Computed values

[HSE06 hybrid DFT] LiAg5In2Al4Se12 (I-4): density = 4.937 g/cm³, mean distance to the nearest neighbour = 2.480 Å, lattice constant a = 6.044 Å, lattice constant c = 33.73 Å, mean distance from Ag to its 4 nearest neighbours = 2.673 Å, mean distance from Li to its 4 nearest neighbours = 2.592 Å
[r2SCAN meta-GGA] ZrSi5C4Ge2 (P3m1, trigonal): density = 4.132 g/cm³, mean distance to the nearest neighbour = 1.981 Å, lattice constant a = 3.316 Å, lattice constant c = 17.93 Å, mean distance from the Zr site to its 3 nearest neighbours = 2.133 Å
[HSE06 hybrid DFT] Sn3Zn2SeSTe3 (Cm): density = 5.180 g/cm³, mean distance to the nearest neighbour = 2.623 Å, lattice constant a = 17.32 Å, lattice constant b = 4.118 Å, lattice constant c = 11.00 Å, β of the conventional cell = 126.7 °
[r2SCAN meta-GGA] hafnium platinum silicide HfPtSi (Imm2, orthorhombic): density = 13.51 g/cm³, mean distance to the nearest neighbour = 2.552 Å, lattice constant a = 4.069 Å, lattice constant b = 6.734 Å, lattice constant c = 7.208 Å, shortest distance from Pt to another atom = 2.391 Å
[r²SCAN+D3(BJ)] VWS3Se (P3m1, trigonal): density = 6.183 g/cm³, mean distance to the nearest neighbour = 2.397 Å, lattice constant a = 3.200 Å, lattice constant c = 12.41 Å, mean distance from the V site to its 6 nearest neighbours = 2.406 Å
[r2SCAN meta-GGA] zirconium hafnium boride ZrHf2B6 (P6/mmm, hexagonal): density = 9.448 g/cm³, mean distance to the nearest neighbour = 2.044 Å, lattice constant a = 5.448 Å, lattice constant c = 3.508 Å, mean distance from the Zr site to its 12 nearest neighbours = 2.529 Å
[DFT (PBEsol)] rubidium cadmium arsenide RbCdAs (P4/nmm, tetragonal): density = 5.265 g/cm³, mean distance to the nearest neighbour = 3.022 Å, lattice constant a = 4.578 Å, lattice constant c = 8.211 Å, mean distance from the Rb site to its 9 nearest neighbours = 3.584 Å
[r2SCAN meta-GGA] HfRh (Pmma): density = 13.56 g/cm³, mean distance to the nearest neighbour = 2.781 Å, lattice constant a = 4.622 Å, lattice constant b = 3.084 Å, lattice constant c = 4.836 Å, mean distance from the Rh site to its 12 nearest neighbours = 2.918 Å